compound & method & result \\
\hline
insertion reaction RuCl2(CO)3 + SiH2 → Ru(SiH2Cl)Cl(CO)3 in the gas phase & ωB97X-D3(BJ) & reacting Ru-Cl bond length in reactant 1 2.31 Å; Mayer bond order of the reacting Ru-Cl bond in the first reactant 0.95; Hirshfeld charge of Ru in the first reactant 0.39 e \\
gas-phase proton-transfer reaction RuOF$_{4}$ + HCl → RuOClF$_{3}$ + HF & ωB97X-D3(BJ) & r(Ru–Cl) for the bond formed in the first product 2.20 Å; Ru–Cl Mayer bond order in the first product (new bond) 1.06; Hirshfeld charge of Ru in the first product 0.91 e; r_H–F (new bond in product 2) 0.93 Å; H–F Mayer bond order in the second product (new bond) 0.97 \\